First-principles data

Q: What does r2SCAN give for monoclinic LiYO2 [P21/c]?
A: The magnetization M is 0.0 Bohr magnetons per atom.

Task: estimate the r2SCAN result for Sr3BiMnF5 [P4/nmm].
Answer: magnetization M 0.0 Bohr magnetons per atom

Task: estimate the r²SCAN+rVV10 result for Zr2Te3Cl4 [Cm].
Answer: magnetization M 0.0 Bohr magnetons per atom

Q: What does rev-vdW-DF2 give for SrZrN2 [R-3m]?
A: The magnetization M is 0.0 Bohr magnetons per atom.

Q: What does r²SCAN+rVV10 give for Bi2B2O3Te3 [P321]?
A: The magnetization M is 0.0 Bohr magnetons per atom.

Q: What does r2SCAN give for BaAlSn [P6_3/mmc]?
A: The magnetization M is 0.0 Bohr magnetons per atom.

Q: What does r2SCAN give for KBiF6 [P-31c]?
A: The magnetization M is 0.0 Bohr magnetons per atom.

Task: estimate the PBE result for Ca2Be(N3)N2 [R-3m].
Answer: magnetization M 0.1 Bohr magnetons per atom

Task: estimate the r2SCAN result for Ba3CuMnSbO9 [Cmc2_1].
Answer: magnetization M 0.0 Bohr magnetons per atom

Task: estimate the r2SCAN result for LiFe2F6 [R3].
Answer: magnetization M 0.0 Bohr magnetons per atom

Task: estimate the PBE result for CsI [Imma].
Answer: magnetization M 0.0 Bohr magnetons per atom

Q: What does r²SCAN+U give for Ba3NiO4 [I4/mmm] (remark: the magnetic order is undecided)?
A: The magnetization M is 0.2 Bohr magnetons per atom.

Task: estimate the r2SCAN result for Pr2MgReO6 [P2_1/c] (remark: 4f moments left out).
Answer: magnetization M 0.0 Bohr magnetons per atom

Task: estimate the r2SCAN result for Lu2CrO6 [Ccce].
Answer: magnetization M 0.0 Bohr magnetons per atom

Q: What does r2SCAN give for PdSn3 [Cmce]?
A: The magnetization M is 0.0 Bohr magnetons per atom.

Q: What does PBE give for AuZn [P2_13]?
A: The magnetization M is 0.0 Bohr magnetons per atom.